[HSE06 hybrid DFT] PbSiO3 (space group P2/c): calculated band gap = 4.26 eV
[HSE06 hybrid DFT] MgCo2B2 (space group I4/mmm): calculated band gap = 0.00 eV
[TASK] PbCd2ZnSe4 (space group Pm): calculated band gap = 1.60 eV
[GW (G₀W₀@r2SCAN)] calcium aluminum arsenide CaAl2As2 (space group No. 194), on the lattice of CaTl2As2: calculated band gap = 0.53 eV
[r2SCAN meta-GGA] intermetallic Hf2Mo3 (space group No. 166): calculated band gap = 0.00 eV
[HSE06 hybrid DFT] B19 TiPd (space group Pmma), +0.5% uniaxial strain along [001]: calculated band gap = 0.00 eV
[r2SCAN meta-GGA] RbKZnSe (space group F-43m), on the lattice of RbKZnTe: calculated band gap = 1.97 eV
[OFR2] Ga5NPAs3 (space group No. 1), P1 order with 40% unlike pairs (remark: doubtful: the gap is so narrow that the bands may be crossed or inverted): calculated band gap = 0.02 eV